Simulation summary

We ran DFT (PBE) on the lanthanum yttrium lutetium oxide La2YLuO6 [Pm, #6] and found that its lowest optical phonon at the zone centre (negative if imaginary) is 75.21 cm⁻¹.
We ran PBE+D3(BJ) on 2H-Se2W [P63/mmc, #194] (at 6 gigapascals) and found that its lowest optical phonon at the zone centre (negative if imaginary) is 39.96 cm⁻¹ and its mean electronic relative permittivity is 14.51.
When TaW intermetallic [Cmmm, #65] (+3% [100] uniaxial strain) is calculated with EAM (force field), the lowest optical phonon at the zone centre (negative if imaginary) is 104.9 cm⁻¹.
When wurtzite CdSe [P63mc] is calculated with DFT (PBE), the lowest optical phonon at the zone centre (negative if imaginary) is 34.61 cm⁻¹.
When rhombohedral MoS2 (at 0.5 gigapascals) is calculated with DFT-LDA, the lowest optical phonon at the zone centre (negative if imaginary) is 295.9 cm⁻¹.
When LaO2SeTi [P4/mmm, #123] is calculated with SevenNet-0 (machine-learned potential), the lowest optical phonon at the zone centre (negative if imaginary) is -253.9 cm⁻¹.
When CNTiZr [P4/mmm, #123] (-1.5% [100] uniaxial strain) is calculated with r2SCAN meta-GGA, the lowest optical phonon at the zone centre (negative if imaginary) is 235.1 cm⁻¹.
When the zirconium tin sulfide ZrSnS4 [P-3m1, #164] is calculated with r2SCAN+D3(BJ), the lowest optical phonon at the zone centre (negative if imaginary) is 27.74 cm⁻¹.